{"formula": "hydroxylated (-111) facet of m-ZrO2 bearing 2.3 terminal and 2.3 bridging OH groups plus 2.3 adsorbed H2O per nm²", "case": "surface O atom (bonded to 3 Zr; 2.3 Å below the surface's top heavy atom; one of 6 alike)", "xc": "PBEsol ΔSCF on r2SCAN+rVV10 geometries", "remark": "its lab check passed, but had no case like this", "binding energy Eb of the oxygen 1s level with respect to the vacuum level on a scale anchored to one measured peak [eV]": 534.34, "O 1s CLS relative to the substrate component [eV]": -0.32}
{"formula": "tetragonal (P42/nmc) ZrO2 with Ta on 12.5% of the cation sites and N on 6.25% of the anion sites", "case": "stress-free, one quasi-random Zr28Ta4O60N4 cell", "xc": "HSE06 hybrid DFT", "remark": "not checked against measurements", "computed VBM–CBM gap (counting any defect levels) [eV]": 4.98}
{"formula": "aqueous-phase Si–N bond cleavage by H2O in the silicon nitride model cluster SiF3-NH2", "case": "associative mechanism, in pure water, 3 extra water molecules treated explicitly", "xc": "r2SCAN-D4/SMD//B3LYP-D4", "remark": "this method missed its lab check; the change with temperature is unreliable; ωB97M-V's Si-N barriers are far below those from measured etch rates", "log10(k_Eyring/s⁻¹) per bond at 80 °C in pure water": 7.8, "log10(k_Eyring/s⁻¹) per bond at 160 °C in pure water": 8.5}
{"formula": "rutile SnO2", "sg": "P42/mnm", "case": "vacancy of O next to a vacancy of O, in its lowest form at each charge", "xc": "HSE06 hybrid DFT", "remark": "not checked against measurements", "formation energy change ΔE_form at the VBM for defect charge +2 and a -1.5% hydrostatic change in cell volume [meV]": 34, "formation energy change ΔE_form at the VBM for defect charge +2 and a +1.5% hydrostatic change in cell volume [meV]": -56, "E_form(ε_biax = -2%) − E_form(ε_biax = 0), (001) plane, q = +2, EF = EV [meV]": 227, "E_form(ε_biax = +2%) − E_form(ε_biax = 0), (001) plane, q = +2, EF = EV [meV]": -358, "change in defect formation energy at -1% strain under uniaxial stress along [100], charge state +2, Fermi level at the VBM [meV]": 21, "change in defect formation energy at +1% strain under uniaxial stress along [100], charge state +2, Fermi level at the VBM [meV]": -40}
{"formula": "interstitial Ru in amorphous TaC", "case": "geometry-optimized from the largest cavities, site average", "xc": "r2SCAN meta-GGA", "remark": "a learned potential made the glass", "net Bader charge on Ru in the relaxed resting position [e]": -0.07, "Bader volume of Ru at rest [Å3]": 16.0, "local magnetic moment of Ru in the relaxed position [Bohr magnetons]": 0.0, "nearest-neighbor distance of Ru in the relaxed structure [Å]": 2.08}
{"formula": "bare Ru(0001)", "case": "reaction Ru(tmm)(CO)3 → Ru(tmm)(CO)2* + CO* (Ru(tmm)(CO)3 = tricarbonyl(trimethylenemethane)ruthenium) at a full inhibitor layer of hexanethiol (bound by HexSH → C6H13S* + ½ H2; 5.7 per nm²), less one molecule per cell,, 1.57 nm² cell, gas at 10 Pa", "xc": "transition-state theory on r2SCAN+rVV10", "remark": "not checked against measurements; from a constrained structure, not a true saddle; the inhibitors move aside, over an unknown barrier; the top may be a constrained point on the way into the layer; with estimated vibrations", "Arrhenius activation energy at 250 °C, relative to the adsorbed state [eV]": 0.96, "log10(A / s⁻¹) for the reaction from the adsorbed state at 250 °C": 12.8, "log10 of the forward rate constant from the adsorbed state (s⁻¹) at 250 °C": 3.6, "common logarithm of the rate coefficient for the reverse process (per second) at 250 °C": -2.3, "log10 of the reaction probability at 250 °C": -9.4}
{"formula": "amorphous phase of In-Ga-Zn-O with 10:1:1 cation stoichiometry", "case": "O atom (bonded to 2 In, 1 Ga and 1 Zn; 3.61 Å from the defect) at interstitial H (charge -1; as H on metal; nearest metals In at 1.9 Å, In at 2.0 Å, Ga at 2.8 Å, Ga at 3.0 Å and In at 3.1 Å)", "xc": "r2SCAN meta-GGA", "remark": "such values missed their lab check; a learned potential made the glass; usually not the lowest form at this charge", "C_Q (e²qQ/h) of ¹⁷O [MHz]": 2.05, "asymmetry parameter of the nuclear quadrupole interaction": 0.76}
{"formula": "a free-standing (001) film of 6 cation layers cut from monoclinic (P21/c) Hf0.5Zr0.5O2", "case": "Hf and Zr in alternate planes, with 2 H2O taken up on each face per 27 Å² cell", "xc": "r2SCAN+rVV10", "remark": "not checked against measurements; sensitive to the arrangement of H", "mean bond distance of H2O attached to 1 cation on the side with the higher vacuum level [Å]": 2.37, "⟨q_Bader⟩ for H2O coordinated by 1 cation on the higher-E_vac surface [e]": 0.02}
{"formula": "monoclinic hafnium dioxide", "sg": "P2_1/c", "case": "Si(Hf)–C(O), charge +3, spin 1/2, on the O site with 3 Hf at a mean 2.08 Å, about C1 symmetry, nucleus: Si with 4 O at 1.71 to 1.83 Å and 1 C at 1.84 Å, part of the defect, 1.84 Å from the atom with the most spin", "xc": "HSE06 hybrid DFT", "remark": "the isotropic part lacks core polarization", "A_iso(²⁹Si) [MHz]": -58.0, "silicon-29 dipolar hyperfine coupling constant (A∥ − A_iso)/2 [MHz]": -5.87}
{"formula": "Hf(NEtMe)4 adsorbed on bare RuO2(110)", "case": "molecularly adsorbed at 0.85 per nm²", "xc": "r2SCAN+rVV10", "remark": "partly dissociated, with a bond stretched by over 18%; the slab's magnetism is unchecked; the slab's magnetism is probably much exaggerated; at best metastable, as a reacted form is lower in r2SCAN+rVV10", "min. d(N–Ru), adsorbate N to surface Ru [Å]": 2.17, "min. d(H–Ru), adsorbate H to surface Ru [Å]": 2.05, "min. d(Hf–O), adsorbate Hf to surface O [Å]": 2.00, "maximum adsorption-induced Hf–N bond length change [Å]": 0.444, "maximum adsorption-induced C–N bond length change [Å]": 0.035, "maximum adsorption-induced C–H bond length change [Å]": 0.024}
{"formula": "Si(100) 2×1 with both atoms of every dimer bearing one H", "case": "etch step (*Si)2SiCl2 + HCl(g) → (*Si)SiCl3 + *SiH (HCl breaking the Si-Si back bond; once the site has reacted with 1 HCl), in-plane supercell area: 1.18 nm2", "xc": "transition-state theory on RPBE//r2SCAN+rVV10", "remark": "r2SCAN+rVV10 missed its lab check on barriers; a higher saddle may lie on the way; a lower path may exist; other bonds change too", "log10 of the reaction rate per free site (s⁻¹) from the gas at 1 Torr and 25 °C": -34.1, "log10 of the reaction rate per free site (s⁻¹) from the gas at 1 Torr and 250 °C": -18.1, "log10 of the reaction rate per free site (s⁻¹) from the gas at 1 Torr and 600 °C": -9.5}
{"formula": "gaseous Si(NMe2)(OMe)3", "case": "name: (dimethylamino)trimethoxysilane", "xc": "PBE0-D3(BJ)//ωB97X-D3(BJ)", "remark": "not checked against measurements", "vertical ionisation energy (VIE) [eV]": 8.22, "ionization energy (adiabatic) [eV]": 7.53}
{"formula": "thermally activated (plasma-free) ALD of NbSi2 on NbSi2(10-12) with Si termination, half-cycles in the order Nb(CH3)3Cl2, SiH3N(CH3)2", "case": "doses: 10 Pa for 2 s then 100 Pa for 10 s, with 5 s purges", "xc": "a mean-field microkinetic model on rev-vdW-DF2 (worse than guessing on published processes)", "remark": "this model missed its lab check; the model has no sink for the precursor's carbon, so any that stays limits growth; some by-products' volatility is assumed; saturation is unsure, as dense layers rebuild the surface; no growth of NbSi2, with solid C favoured; that may be false, as this functional puts deposition too far uphill; not yet steady", "net areal density of Nb atoms added per cycle at 100 °C [atoms/nm²]": 0.00, "net areal density of Si atoms added per cycle at 100 °C [atoms/nm²]": 0.022, "net areal density of Nb atoms added per cycle at 400 °C [atoms/nm²]": 0.00, "net areal density of Si atoms added per cycle at 400 °C [atoms/nm²]": 0.00}
{"formula": "Mo(PF3)2* → Mo(PF3)* + PF3* on the Si-terminated (10-11) surface of hexagonal MoSi2", "xc": "optB88-vdW//rev-vdW-DF2", "remark": "this method puts whole depositions too far uphill", "reaction energy for separately adsorbed reactants and products [eV]": 0.48}
{"formula": "amorphous In-Ga-Zn oxide (In:Ga:Zn = 1:1:2)", "case": "O atom (neighbours Zn at 1.92 Å (which has 4 O), Zn at 2.01 Å (3 O), Zn at 2.07 Å (4 O), Zn at 2.13 Å (4 O); 2.49 Å from the defect) at an O vacancy (charge 0; the missing O was bonded to 1 In and 3 Zn; nearest metals In at 1.6 Å, Zn at 1.8 Å, Zn at 2.3 Å, Zn at 2.4 Å and Ga at 3.6 Å)", "xc": "r2SCAN ΔSCF", "remark": "not checked against measurements; a learned potential made the glass", "oxygen 1s core-level binding energy minus its mean value in the film without defects [eV]": 0.46}
{"formula": "surface reaction CH3CH(a) → CH3(a) + CH(a) over Ni-terminated Ni2Si(100) (δ phase, axes b < a < c)", "xc": "optB88-vdW//rev-vdW-DF2", "remark": "the same calculation in rev-vdW-DF2 missed its lab check", "activation barrier relative to the adsorbed reactant [eV]": 1.30}